{"formula": "Hf2PdZnGe2", "sg": "Pmc21, #26", "xc": "r²SCAN", "interband ε2 (0.5 eV)": 68, "interband ε2 (0.75 eV)": 31, "interband ε2 (1 eV)": 24, "interband ε2 (1.25 eV)": 20, "interband ε2 (1.5 eV)": 22, "interband ε2 (2 eV)": 22}
{"formula": "Sr2YPuO6", "sg": "P21/c, #14", "xc": "r2SCAN+U", "sizes of spin moments (with spin-orbit coupling, Pu) [μB]": 2.59}
{"formula": "La2Mn3Sb3O14", "sg": "C2/m, #12", "xc": "r2SCAN+U shifted to the HSE06 gap", "refractive index at 589 nm (along b)": 1.98, "refractive index at 589 nm (perpendicular to the bc plane)": 2.02, "refractive index at 589 nm (along c)": 2.07}
{"formula": "Cs2RbRuF6", "sg": "Fm-3m, #225", "xc": "HSE", "computed least direct gap [eV]": 2.66}
{"formula": "C16H14N4O6", "sg": "C2/c, #15", "xc": "r2SCAN+rVV10", "nearest neighbours (H–N) [Å]": 1.02, "nearest neighbours (C–H) [Å]": 1.08, "nearest neighbours (C–O) [Å]": 1.24, "nearest neighbours (C–C) [Å]": 1.38}
{"formula": "Hf2NbZn6", "sg": "P6/mmm, #191", "xc": "r²SCAN", "bulk modulus [GPa]": 130}
{"formula": "LiCdScF6", "sg": "P-31c, #163", "xc": "r2SCAN shifted to the HSE06 gap", "refractive index at long wavelengths": 1.50, "electronic permittivity": 2.25, "refractive index at 589 nm": 1.51, "birefringence at long wavelengths": 0.016, "birefringence at 589 nm": 0.016, "Abbe number": 78}
{"formula": "Cs3TlTe4", "sg": "Immm", "xc": "r2SCAN+rVV10", "formation energy [eV/atom]": -0.81}
{"formula": "CePd2Ge", "sg": "Pnma, #62", "xc": "r²SCAN", "computed band gap [eV]": 0.00}
{"formula": "Ca3PdIn3Sn2", "sg": "P-62m, #189", "xc": "r²SCAN", "states at the Fermi level [per eV per atom]": 0.27}
{"formula": "NbFeNiRu", "sg": "Pmmm, #47", "xc": "r²SCAN", "shear modulus [GPa]": 91.0, "Young's modulus [GPa]": 240, "Poisson ratio": 0.32, "density [g/cm³]": 9.59, "hydrostatic bulk modulus [GPa]": 215, "universal anisotropy index": 0.92}
{"formula": "K2Te4O9", "sg": "P21/c, #14", "xc": "r2SCAN+SOC", "r2SCAN gap with the coupling [eV]": 3.38}